F on C's site next to interstitial F in 4H-SiC in P63mc (on the quasi-cubic site of C, net spin 1 μB at charge +1 and 0 μB at charge 0) was studied in HSE06 (remark: such energies were too low in their lab check), where its vertical emission energy if radiative (electron capture at charge +1) equals 0.27 eV, its vertical photoionization energy (electron release from charge 0) equals 0.56 eV, its vertical emission energy if radiative (hole capture at charge 0) equals 2.58 eV and its vertical photoionization energy (hole release from charge +1) equals 2.87 eV.

Within r2SCAN+rVV10, a shorted capacitor of polar (Pca21) Hf0.5Zr0.5O2 (111) between Pt(111) electrodes (6 cation planes thick, ordered alloy, fcc Pt strained to fit the film, abrupt single-domain model, polarization counted from cubic fluorite, polarized from bottom to top, with one O vacancy just under cation plane 3 from the bottom (by its place in the cubic fluorite), on a site that is threefold in the bulk, one per 45 Å², neutral cell) (remark: not checked against measurements; an electrode reconstructed; the defect may be spread over several sites) is found to have a number of electrons that the defect gives the bottom electrode's own atoms (Bader) of 0.99 and a number of electrons that the defect gives the top electrode's own atoms (Bader) of 0.00.

Within HSE06 on r2SCAN geometries, a Zn atom (with a share of the trapped electrons; neighbours O at 1.94, 1.98 and 2.09 Å; nearest metal In at 2.59 Å; 1.91 Å from the defect) at an O vacancy (charge 0; the missing O was bonded to 2 In, 1 Ga and 1 Zn; nearest metals In at 1.8 Å, Zn at 1.9 Å, In at 2.3 Å, Zn at 3.2 Å and Ga at 3.2 Å) in a-InGaZnO (In:Ga:Zn = 1:3:2) (remark: such values missed their lab check; a learned potential made the glass; includes a lasting rearrangement of the glass) is found to have a quadrupole coupling C_Q of ⁶⁷Zn of 19.1 MHz and a field-gradient asymmetry η of 0.31.

Within RPBE//rev-vdW-DF2, the reaction chd* → cyclo[CH2CHCHCHCHCH]* + H* on Ir(111) precovered with 1.9 (EtCp) per nm² (1.61 nm² cell, chd: 1,3-cyclohexadiene) (remark: the clean surface's cell may differ in width) is found to have an energy of the transition state less that on the clean surface, both relative to the gas of 0.54 eV.

Within ωB97M-V/SMD//B3LYP-D4 with no outer waters, the [WOF3(OH)(H2O)]⁻ anion in water (distorted octahedral, S = 1/2) is found to have a lowest Wiberg bond order from W to F of 0.52, a highest Wiberg bond order from W to F of 0.55, a Wiberg bond order from W to oxo of 1.77, a Wiberg bond order from W to hydroxide of 0.71 and a Wiberg bond order from W to water of 0.18.

Si2H6 adsorbed on Si-terminated tetragonal MoSi2(112) precovered with 5.6 I per nm² (1.24 nm² cell) was studied in rev-vdW-DF2 (remark: the surface itself rearranges; the search may have missed a lower arrangement of the layer), where its net Bader charge on the adsorbate equals -0.03 e, its work function change on adsorption equals 0.02 eV and its highest harmonic wavenumber of the adsorbate equals 2163 cm-1.

Within rev-vdW-DF2 on r2SCAN+rVV10 geometries, one indium atom on free-standing monolayer 1H-WSe2 with oxygen in place of one selenium of the upper face (remark: the same calculation in r2SCAN+rVV10 missed its lab check) is found to have an energy relative to an adatom on the pristine sheet (at its deepest site) of -0.22 eV.

Within harmonic transition-state theory on rev-vdW-DF2, the reaction SiH3N(CH3)2* → N(CH3)2* + SiH3* on Ru/Si-terminated CsCl-type RuSi(110) precovered with 12.3 O per nm² (lateral cell area: 0.97 nm²) (remark: this method missed its lab check on clean surfaces' barriers; the surface itself rearranges; counts from the reactant's rearranged layer; the top may be too high, as its layer is in a higher form than the reactant's; the search may have missed a lower arrangement of the layer; may include a further rebuilding of the surface; may be too fast, as any rise to the separated fragments isn't counted) is found to have a log10 of the reaction probability per collision from the gas (300 °C, if the layer doesn't block it) of -20.6.

Within r2SCAN on HSE06 geometries, Mn on Sn's site in rutile SnO2 in P42/mnm (charge -1, spin 2, about C2h symmetry, nucleus: O with 1 Mn at 1.95 Å and 2 Sn at 2.07 to 2.08 Å, 1.95 Å from the atom with the most spin, mean of 2 alike) is found to have a quadrupole coupling eQVzz/h of ¹⁷O of 6.52 MHz and a net spin on the atom (in its Voronoi cell) of -0.004 electrons.

Al,W-codoped polar orthorhombic HfO2 (Pca2₁) with 12.5% Al and 6.25% W on the cation sites (cell and ions relaxed to zero stress, single Hf26Al4W2O64 SQS cell, single-domain state, 1 along the long axis, 3 along P measured from the fluorite phase) was studied in r2SCAN+rVV10 (remark: not checked against measurements), where its elastic constant C44 equals 79 GPa, its elastic constant C55 equals 49 GPa and its elastic constant C66 equals 97 GPa.

the reaction Cu(Me-amd)* → Cu* + Me-amd* on Al-terminated θ-CuAl2(001) precovered with 6.2 C2H5 per nm² (1.46 nm² cell, Me-amd: N,N'-dimethylacetamidinate) was studied in rev-vdW-DF2 (remark: this method missed its lab check on clean surfaces' barriers; the layer has a lower arrangement that the search missed; the barrier may be far too high, as the path may not begin at the reactant's lowest pose; the saddle has no imaginary mode on a rigid slab; the surface itself rearranges), where its energy of the transition state relative to the gas-phase reactant equals -2.15 eV.

Zn and Zr co-doped wurtzite AlN (8.33% and 8.33% of cation sites, respectively) (film orientation (0001), biaxial strain -3%, one Al40Zn4Zr4N48 SQS, switching path: uniform, via layered hexagonal) was studied in LDA (remark: the same calculation in r2SCAN+rVV10 missed its lab check; real films switch at far lower fields), where its intrinsic coercive field from the path's steepest slope (forward) equals 45.7 MV/cm and its intrinsic coercive field from the path's steepest slope (backward) equals 45.3 MV/cm.

H2_ads → 2 H_ads on Ru(0001) (CO precoverage = 5.9 nm⁻²) (lateral cell area: 1.02 nm²) was studied in rev-vdW-DF2 (remark: this method missed its lab check on clean surfaces' barriers), where its activation barrier from the adsorbed reactant equals 0.05 eV, its reverse activation barrier from the separately adsorbed products equals 0.76 eV, its energy of the transition state relative to the gas-phase reactant equals -0.46 eV and its energy of the transition state less that on the clean surface, both relative to the gas equals 0.03 eV.

Within r²SCAN, scandium on the gallium sublattice at a threading mixed dislocation with b = 1/3⟨11-23⟩ in GaN in P63mc (b = 1/3⟨11-23⟩, line direction [0001], slip plane (1-100), lowest-energy core found, one defect every 10.4 Å along the line) is found to have a distance from Sc to its nearest atom (in the bulk, charge 0) of 2.06 Å, a Löwdin charge of Sc (in the bulk, charge 0) of 1.21 e and a relaxation volume (in the bulk, charge 0) of 5.7 Å³.

interstitial H in amorphous Sn-Zn oxide (Sn:Zn = 2:1) (charge -1, as a hydroxyl whose O is bonded to Sn at 2.09 Å, Sn at 2.14 Å, with the next O 1.77 Å from H) was studied in r²SCAN (remark: a learned potential made the glass; this method's wavenumbers just missed their lab check), where its harmonic O-H stretch wavenumber equals 3142 cm-1, its O-H bond length equals 0.995 Å and its Bader charge of H equals 0.63 e.

The reaction B-N + CH3OH → B-OCH3 + H-N of one molecule with one B-N bond in Si28B24N54C8H10 model of amorphous SiBCN with 8 at.% hydrogen (attack on B bonded to 2 N and 1 C at one representative 1.51 Å bond, displacing N bonded to 1 B and 2 Si at 124° and 140° to the breaking bond) was studied in PBE0-D3(BJ) on r2SCAN+rVV10 geometries (remark: the glass is a bond-switching model; this glass's gap and easiest reactions may be those of defects), where its theoretical gap of the cell at Γ (before the molecule comes) equals 3.82 eV and its theoretical gap of the cell at Γ (with the molecule beside it, before it reacts) equals 3.83 eV.

Tungsten incorporated on the gallium sublattice in zinc-blende GaSb in F-43m (charge state +1, 2 unpaired electrons) was studied in PBEsol, where its distance from W to Sb (the 4 nearest Sb) equals 2.63 Å.

Within r2SCAN ΔSCF on r2SCAN+rVV10 geometries, an O atom (in a molecule with no bond to the surface; bonded to H and C; accepting an H bond from N, donating an H bond to N) of intact adsorbed EtOH on a-Si3N4 surface at coverages of 4.3 nm⁻² for NH2 and 4.3 nm⁻² for NH (areal coverage of 0.86 per square nanometer) (remark: not checked against measurements; one small patch, and a learned potential made the glass; the surface is metastable, as it has a lower form) is found to have a core-level O 1s binding-energy shift (relative to O bonded to H and C in gaseous EtOH) of -2.37 eV, an initial-state part of the O 1s shift (relative to O bonded to H and C in gaseous EtOH) of -0.62 eV and a final-state (screening) part of the O 1s shift (relative to O bonded to H and C in gaseous EtOH) of -1.75 eV.

H3PO4-assisted water cleavage of the B–N bond, BN cluster model B(NH2)(OH)-NHB(NH2)2, aqueous (with 3 extra explicit water molecules and 1 M etchant, via an associative route) was studied in ωB97M-V/C-PCM//B3LYP-D4 (remark: this method missed its lab check), where its Gibbs energy of the reactant complex relative to the separated reactants (25 °C) equals 18.2 kJ/mol, its Gibbs energy of the first intermediate relative to the separated reactants (adduct, 25 °C) equals 20.1 kJ/mol, its Gibbs energy of the second intermediate relative to the separated reactants (adduct, 25 °C) equals -6.3 kJ/mol, its Gibbs energy of the third transition state relative to the separated reactants (H transfer, 25 °C) equals 22.5 kJ/mol, its Gibbs energy of the third intermediate relative to the separated reactants (adduct, 25 °C) equals -19.7 kJ/mol and its Gibbs energy of the fourth transition state relative to the separated reactants (B-N breaks, 25 °C) equals 12.0 kJ/mol.

Within r²SCAN, F diffusion along the coherent interface of W(001) with TiN(001) (periodic interface cell with 1:1 surface cells, 0° between the lattices, TiN strain 5.9% × 5.9%) (remark: this method missed its lab check; an idealized interface; metastable, as the host can rebuild around the defect) is found to have an energy of the interstitial F above the most stable state of F there of 0.00 eV.

Within LAK on r2SCAN geometries, a Zn atom (bonded to 4 O; 3.30 Å from the defect) at an O vacancy (charge +2; the missing O was bonded to 2 Ga and 1 Zn; nearest metals Ga at 1.9 Å, Zn at 2.3 Å, Ga at 2.6 Å, Zn at 3.2 Å and Zn at 3.2 Å) in a-InGaZnO (In:Ga:Zn = 1:2:1) (remark: such values missed their lab check; a learned potential made the glass) is found to have a quadrupole coupling C_Q of ⁶⁷Zn of -8.5 MHz.

Within r2SCAN+rVV10, the band of the rock of CH3 bonded to Si (mixed with the antisymmetric Si-C stretch of CH3 bonded to Si; the 3rd highest in wavenumber of 3 such; one mode per cell) at the reacting site before the step O-SiMe3* + WF6 → O-WF5* + SiMe3F (earlier: SiMe3(NMe2) binds at O-H and loses NMe2 as HNMe2) on Q³ α-cristobalite SiO2(101) surface (4.9 SiOH nm⁻²) (A_cell = 1.6 nm²) (remark: not checked against measurements) is found to have an infrared intensity (per cell, field normal to the surface) of 0.2 km/mol.

An In atom (bonded to 5 O; to 6 O without the defect; 2.29 Å from the defect) at an O vacancy (charge 0; the missing O was bonded to 2 In and 2 Zn; nearest metals Zn at 1.7 Å, In at 1.9 Å, In at 2.3 Å, Zn at 2.3 Å and Zn at 2.9 Å) in amorphous indium zinc oxide with an atomic In:Zn ratio of 1:5 was studied in HSE06 on r2SCAN geometries (remark: such values missed their lab check, which had only other elements; a learned potential made the glass; it may ionize in a larger cell), where its quadrupole coupling C_Q of ¹¹⁵In equals 155 MHz.

The reaction OH(surface) + HF(g) → F(surface) + H2O(g) on hydroxylated, reconstructed SrO-terminated (001) surface of tetragonal SrTiO3, with OH bridging two Sr and lattice OH, after replacing 6.6 OH per nm² by F (A = 1.21 nm² per surface cell) was studied in RPA@PBEsol//r2SCAN+rVV10 (remark: not checked against measurements), where its mean reaction energy (from zero up to this coverage) equals -0.60 eV.

interstitial O near the a-Al2O3/a-SiO2 interface (2.0 Å inside a-Al2O3 from interface 1, Al coordination number 3 (q = +2) and 4 (q = -2)) was studied in HSE06 (remark: one site in one model; the defect moves or rebonds away from this site), where its net spin moment (charge state +2) equals 0.00 μB, its length of the O atom's shortest bond, to Al (charge state +2) equals 1.770 Å and its intrinsic atomic orbital (IAO) charge of the O atom (charge state +2) equals -0.89 e.

Within RPBE on r2SCAN+rVV10 geometries, a shorted capacitor of polar (Pca21) Hf0.5Zr0.5O2 (001) between VO2-ended SrVO3(001) electrodes (8 cation planes thick, ordered alloy, cubic perovskite SrVO3 strained to fit the film, abrupt single-domain model, polarization counted from cubic fluorite) (remark: the same calculation in HSE06 missed its lab check; the electrode is strained by up to 6.8%; an electrode reconstructed; sensitive to spin) is found to have a hole barrier (interface that the polarization points toward) of 1.51 eV.

A silicon–titanium defect pair (Si_{Al}–Ti_{Al}) in 2H-AlN (charge-state-specific ground-state geometry) was studied in HSE06 (remark: not checked against measurements), where its transition level above valence band (+1/0) equals 4.36 eV, its pressure coefficient of the transition level's height above the valence band (+1/0) equals 13 meV/GPa and its pressure coefficient of the transition level's depth below the conduction band (+1/0) equals 31 meV/GPa.

the aqueous cleavage of the Si-N bond of Si(OH)3-NH2 (a cluster model of silicon nitride) by water (helped by H2SO4) (3 further explicit waters, etchant at 1 mol/L, its parts already together, associative path) was studied in PBE0-D3(BJ)/SMD//B3LYP-D4 (remark: this method missed its lab check), where its Gibbs energy of the reactant complex relative to the separated reactants (25 °C) equals -31.4 kJ/mol.

MoOCl on Si-precovered (14.8 nm⁻²), Si-terminated Mo3Si(110) (lateral cell area: 1.35 nm²) was studied in RPBE//rev-vdW-DF2 (remark: the same calculation in rev-vdW-DF2 missed its lab check on clean surfaces; an adsorbed state may be short-lived; the layer has a lower arrangement that the search missed), where its adsorption energy (negative if bound) equals -3.89 eV and its change in adsorption energy from the clean surface (positive if weaker) equals 0.05 eV.

Within HSE06, Au on Ga's site in CuAu-I ordered InGaAs2 in P-4m2 (an ordered alloy, in its lowest form at each charge) (remark: not checked against measurements) is found to have a lowest principal value of the elastic dipole (positive if it expands the crystal) (charge -1, Fermi level at the valence band top) of -0.5 eV, a middle principal value of the elastic dipole (positive if it expands the crystal) (charge -1, Fermi level at the valence band top) of 2.4 eV and a highest principal value of the elastic dipole (positive if it expands the crystal) (charge -1, Fermi level at the valence band top) of 2.4 eV.

Rh(Me-amd) adsorbed on Si-terminated MnP-type RhSi(011) (axes b < a < c) precovered with 15.2 Si per nm² (1.58 nm² cell, Me-amd: N,N'-dimethylacetamidinate) was studied in RPBE//rev-vdW-DF2 (remark: the same calculation in rev-vdW-DF2 missed its lab check on clean surfaces), where its formation energy (against Rh(s), CH4(g), NH3(g) and H2(g)) equals 3.44 eV and its change in adsorption energy from the clean surface (positive if weaker) equals -1.36 eV.

the reaction Mo(N(CH3)2)4* → Mo(N(CH3)2)3* + N(CH3)2* on Mo(321) precovered with 13.2 O per nm² (1.67 nm² cell) was studied in optB88-vdW//rev-vdW-DF2 (remark: the same calculation in rev-vdW-DF2 missed its lab check on clean surfaces' barriers; the layer has a lower arrangement that the search missed), where its activation barrier from the adsorbed reactant equals 0.02 eV and its energy of the transition state relative to the gas-phase reactant equals -4.54 eV.